Computed values

W(110)/m-HfO₂(010)/W(110) (+5.6 O/nm²), Hf atom (bonded to 6 O at 1.96 to 2.61 Å; 2.8 Å from the defect's centre; 2.8 Å into the monoclinic HfO2(010) from the electrode's outer plane) at an O vacancy (3.9 Å into the monoclinic HfO2(010) from the electrode's outer plane) in a stack
functional: r²SCAN ΔSCF
remark: atoms' shifts narrowly missed their lab check; one small model of the interface; includes a wider rearrangement of the stack; a final state screened by an electron from the metal, up to 1 eV under the poorly screened one; the oxide's binding energies are probably too high
EB^F(Hf 4f, solid) − EB^V(Hf 4f, HfF₄ gas): -9.39 eV